Q: What does ωB97X-D3(BJ) give for gaseous SnH2Br2 (name: dibromodihydridotin)?
A: The zero-point energy is 0.433 eV, the ω_min (harmonic) is 78 cm-1 and the maximum harmonic vibrational wavenumber is 2034 cm-1.